Simulation summary

LDA+U predicts that Sn2NiF6 (P-3) has a hole mass (harmonic mean over directions) of 3.836 m_e and a largest spin moment on one atom of 1.758 μB.

DFT (PBEsol) predicts that CrPd3Cu3 (P63/m) (remark: not the ground state) has a transverse speed of sound in a polycrystal of 2.329 km/s and an elastic Debye temperature of 330.6 K.

DFT (r2SCAN) gives CoSn₄ (Ccce) a density of 7.838 g/cm³, a mean distance to the nearest neighbour of 2.667 Å, a lattice constant a of 6.168 Å, a lattice constant b of 11.90 Å, a lattice constant c of 6.162 Å and a mean distance from Co to its 8 nearest neighbours of 2.671 Å.

DFT (r2SCAN) gives a (110) slab of TiMnPtAl (F4̄3m) (d_slab = 4.2 Å) (remark: doubtful) a work function of 4.31 eV.

HISS gives the point defect Sn_Nb (site 3 of 7) in Ti₃Nb₁₃ (Amm2) (1/26 substitution) (remark: doubtful: the cells may differ in a second way, such as a distortion that only some of them made, so their differences needn't come from the stated change) a density of states within about 0.4 eV of the Fermi level of 1.025 states/eV per atom.

MS1 predicts that the neutral point defect Cr_Ir (site 1 of 2) in CrIr₂Rh (I4̄m2) (calculated in a cell of 32 atoms) has a density of states within about 0.4 eV of the Fermi level of 0.812 states/eV per atom and a spin polarisation near the Fermi level of 20.11 %.

MS-B86bl predicts that a (010) slab of SrZrO₃ (strontium zirconate) (C2/c) (d_slab = 10.0 Å) has an ionization potential of 4.41 eV.

hybrid DFT (HSE06) predicts that a (100) slab of Ti₃Sn₂N₅ (C2/m) (d_slab = 5.0 Å) has a density of states within about 0.2 eV of the Fermi level of 0.079 states/eV per atom.

vdW-DF-C09 gives a (010) slab of orthorhombic KCNS (d_slab = 6.6 Å) (remark: doubtful: it includes the strain energy of another functional's geometry) a surface energy of 0.35 J/m2.

DFT (r2SCAN) predicts that the point defect P_O in hexagonal zirconium monoxide (1/18 substitution) has a lattice constant a of 5.371 Å, a lattice constant c of 3.185 Å, a mean distance from the doped site to its 5 nearest neighbours of 2.411 Å and a change in volume per atom of 3.302 %.

DFT (r2SCAN) predicts that a neutral Hf-on-Co antisite in HfTiMoCo (F-43m) (32-atom cell) has a mean outward shift of the defect site's first shell of neighbours of 0.113 Å and a largest shift of a host atom of 0.117 Å.

r2SCAN+rVV10 predicts that the point defect N_O in BaB₂PbO₆ (R3̄) (1/24 substitution) has a calculated widest gap near the Fermi level of 1.939 eV and a calculated gap between filled and empty levels of 1.939 eV.

PET-OMAD-S (machine-learned potential) predicts that PbSnSTe (P21/m) has a shear modulus (Hill average) of 24.23 GPa, a Young's modulus (Hill average) of 61.81 GPa, a Poisson's ratio (Hill average) of 0.275, a longitudinal speed of sound in a polycrystal of 3.313 km/s, a transverse speed of sound in a polycrystal of 1.844 km/s and an elastic Debye temperature of 200.7 K.

PET-OMat-S (machine-learned potential) gives the (110) surface of PuIn (P4/mmm) (11.0 Å film) a surface energy of 0.87 J/m2.

hybrid DFT (HSE06) predicts that Si substituting for As (next to 2 Al and 2 In) in In2AlAs3 (C2221) (1 in 12) has a substitution energy of 2.27 eV.

DFT (r2SCAN) predicts that the point defect In_Al in Hf₃AlN (Cmcm) (1/6 substitution) has a substitution energy of 0.54 eV.

hybrid DFT (HSE06) predicts that a (001) slab of AuSn₃Sb (P2₁/c) (d_slab = 11.9 Å) has a calculated band gap of 0.00 eV.

rev-vdW-DF2 gives HfSnSe₂Te₂ (P3̄m1) a density of states within about 0.4 eV of the Fermi level of 0.198 states/eV per atom.

DFT (r2SCAN) gives YCu2As2 (P-3m1) a density of states within about 0.4 eV of the Fermi level of 0.444 states/eV per atom.

hybrid DFT (HSE06) gives a (110) slab of Sr₃Pt₄Ge₂ (C2/m) (d_slab = 7.9 Å) a work function of 3.15 eV.

optB88-vdW gives a neutral Sn-on-Si antisite (next to 1 Ge, 2 Si and 1 Sn) in Si5Ge4Sn (C2) (40-atom cell, from the pure elements) (remark: doubtful: it includes the strain energy of another functional's geometry) a formation energy of 0.62 eV.

HSEsol gives a (010) slab of V₅Ir (Cmmm) (d_slab = 12.5 Å) a calculated band gap of 0.00 eV.

hybrid DFT (HSE06) predicts that Bi₂Fe₄SO₈ (Pm) (dopants far apart) (remark: not the ground state; doubtful: it includes the strain energy of another functional's geometry) has an interaction energy of the pair (negative for attraction) of -0.229 eV.

r2SCAN+D3(BJ) predicts that an isolated sheet of InGeTe₃ (R3̄) (1L) has a formation energy of -0.19 eV/atom.

TPSS predicts that a neutral Ni-on-Mg antisite in MgHfNi4 (F-43m) (24-atom cell, from the pure elements) (remark: doubtful: it includes the strain energy of another functional's geometry) has a formation energy of -0.12 eV.

DFT (PBEsol) predicts that Ni8Cu2Au (C2/m) has a magnetic moment of 0.37 μB/atom.

DFT (PBEsol) predicts that Pd₆NiIn₅ (Immm) has a lowest optical phonon at the zone centre (negative if imaginary) of 51.02 cm⁻¹.

DFT (PBEsol) predicts that InAl₃As₂P₂ (Pmm2) has a volume of 22.8 Å³/atom.

PBEsol+D3(BJ) predicts that Mg₂Cd₃O₅ (Imm2) has a calculated band gap of 0.61 eV.

DFT (r2SCAN) gives the (100) surface of Ti4Al (Imma) (4.4 Å film) a work function of 4.16 eV.

vdW-DF3-opt2 gives Cd3ZnSe2Te2 (Pmm2) a calculated widest gap near the Fermi level of 0.313 eV and a calculated gap between filled and empty levels of 0.313 eV.

CHGNet 0.3.0 (machine-learned potential) gives Mg₈PSe₇ (Immm) (two solute atoms near each other) an interaction energy of the pair (negative for attraction) of -0.884 eV.